DFT results

Task: estimate the r²SCAN+rVV10 result for the etch step (*Ge)2(*SiH)Ge• + COF2(g) → (*Ge)2(*SiH)GeF + COF(g) (the dangling bond taking F from COF2) on Si0.5Ge0.5(100)-(2×1), with one H on each dimer atom (1.22 nm² cell) (remark: one random arrangement of the alloy).
Answer: Ge-F distance at the transition state (a bond that the reaction forms) 2.16 Å, scissile F–C bond length in the transition structure 1.53 Å and lower bound for the imaginary wavenumber at the transition state 540 cm^-1